Calculated properties

IrFe15 [Pm-3m] by r2SCAN meta-GGA → field gradient Vzz (Ir) 0.00 ×10²¹ V/m²